Computed values

Calculations on H⁻ formation from gas-phase RuH(PF₃)₂⁻ by neutral loss of Ru(PF₃)₂ with ωB97M-V//ωB97X-D3(BJ) (remark: not checked against measurements; a ground state's spin is unsure) yield a dissociation energy at 0 K of 4.18 eV.

With ωB97X-D3(BJ), we obtain for gaseous TaH4⁺ (singlet, cation of: tantalum tetrahydride) a zero-point energy of 0.722 eV, a min. harmonic vib. freq. of 626 1/cm and an ω_max (harmonic) of 2063 1/cm.